{"formula": "rhombohedral CoZrGe2Si2", "sg": "R3m", "xc": "r2SCAN meta-GGA", "crystal density [g/cm^3]": 5.979, "mean NN distance [angstrom]": 2.389, "length of lattice vector a [angstrom]": 3.732, "c-axis lattice parameter [angstrom]": 24.29, "average nearest-neighbor distance at the 8-coordinate Zr site [angstrom]": 2.838}
{"formula": "tetragonal Mg2SrSi2", "sg": "I4/mmm", "case": "on the lattice of BaMg2Si2", "xc": "DFT-LDA", "N(E) within ~0.2 eV of E_F [states/eV per atom]": 0.279}